gaseous BMe(PH3), name: methyl(phosphine)boron by ωB97M-V without VV10//ωB97X-D3(BJ) (remark: a ground state's spin is unsure) => permanent electric dipole moment 2.25 D
gaseous RuH(cyclo[NSiH2NHSiH2])(C2H5)Cp(CO) by ωB97X-D3(BJ) (remark: a species has a lower, rearranged form) => magnitude of the dipole moment 3.69 D
gaseous IrCp(NH3), name: ammine(cyclopentadienyl)iridium by ωB97M-V without VV10//ωB97X-D3(BJ) => permanent electric dipole moment 4.53 D
gaseous TeCl(OEt) by PBE0-D3(BJ) => total dipole moment 2.00 D, ε_HOMO -6.31 eV, calculated HOMO-LUMO separation 4.10 eV, zero-point correction 186.9 kJ/mol, standard entropy S° at 298 K 370 J/(mol K), wavenumber of the strongest IR-active mode in the harmonic approximation 1076 cm-1